Computed values

Formula & Symmetry & Theory & Remark & Highest phonon wavenumber at q = 0 (without LO–TO splitting) [cm^-1] \\
\hline
Mg$_{2}$RuSn & P6$_{3}$/mmc & DFT (PBEsol) & without LO-TO splitting & 290 \\
YPtAu$_{2}$ & I4/mmm & DFT (PBEsol) & without LO-TO splitting & 184 \\
PtAg$_{8}$ & I4/mmm & EAM (force field) & without LO-TO splitting & 164 \\
Ti$_{3}$ZnAl & Cmcm & DFT (PBEsol) & without LO-TO splitting & 333 \\
Ba$_{2}$Au & I4/mcm & PET-MAD-S 1.6 (machine-learned potential) & without LO-TO splitting & 93 \\
WPd$_{8}$ & I4/mmm & EAM (force field) & without LO-TO splitting & 181 \\
YMnC$_{2}$ & P6$_{3}$/mmc & DFT (PBEsol) & without LO-TO splitting & 1062 \\
YNbIr$_{2}$Sb$_{2}$ & Pmn2$_{1}$ & PET-MAD-S 1.6+D3(BJ) (machine-learned potential) & without LO-TO splitting & 235 \\
RbNa2H3 & Immm & DFT (PBEsol) & without LO-TO splitting & 907 \\
MgHgTe$_{2}$ & P3m1 & PET-MAD-S 1.6 (machine-learned potential) & without LO-TO splitting & 248 \\
TaMoS$_{3}$Te & P2/m & rVV10 & without LO-TO splitting & 383 \\
W$_{2}$CoPt & I4/mmm & EAM (force field) & without LO-TO splitting & 194 \\
MgYRh & Pnma & DFT (PBEsol) & without LO-TO splitting & 287 \\
Co4PdNi & P3m1 & EAM (force field) & without LO-TO splitting & 309 \\
Zr2Zn3 & P4/mbm & DFT (PBEsol) & without LO-TO splitting & 252 \\
ScIn$_{2}$N$_{3}$ & Immm & PET-OMat-S (machine-learned potential) & without LO-TO splitting & 496 \\
TaNb$_{2}$Co$_{9}$ & R-3m & MACE-MPA-0 (machine-learned potential) & without LO-TO splitting & 263 \\
V$_{2}$MnPd$_{6}$ & C2/m & SevenNet-l3i5 (machine-learned potential) & without LO-TO splitting & 223 \\
Sc4FeRh3 & I4/mmm & DFT (PBEsol) & without LO-TO splitting & 333 \\
Fe2PdNi2 & P4/mbm & EAM (force field) & without LO-TO splitting & 364 \\
Mg$_{5}$In$_{2}$Ga & I4/mmm & DFT (PBEsol) & without LO-TO splitting & 254 \\
BaGdO$_{2}$ & R-3m & DFT (PBEsol) & without LO-TO splitting & 378 \\
Pt$_{8}$Pd & I4/mmm & EAM (force field) & without LO-TO splitting & 170 \\
Y$_{4}$Zn$_{3}$Sn & R-3m & DFT (PBEsol) & without LO-TO splitting & 170 \\
Hf3Ni2Zn9 & Immm & PET-OMat-S (machine-learned potential) & without LO-TO splitting & 244 \\
MgNi$_{2}$Si$_{2}$ & I4/mmm & DFT (PBEsol) & without LO-TO splitting & 475 \\
NaSO$_{2}$Br & P2$_{1}$/m & DFT (r2SCAN) & doubtful: it relaxed to a cell whose proportions differ from the given one's by over 8%; without LO-TO splitting & 1217 \\
ScMnGe & P4/nmm & DFT (r2SCAN) & doubtful; without LO-TO splitting & 250 \\
Mg$_{8}$Au$_{3}$Bi$_{2}$ & Cmmm & DFT (PBEsol) & without LO-TO splitting & 278 \\
CaMg$_{5}$Sn$_{6}$ & C2/m & DFT (PBEsol) & without LO-TO splitting & 204 \\
BaIr$_{2}$Sn$_{2}$ & P4/nmm & PET-MAD-S 1.6 (machine-learned potential) & without LO-TO splitting & 190 \\
BaMoFeP2 & I-4m2 & SevenNet-l3i5 (machine-learned potential) & without LO-TO splitting & 398 \\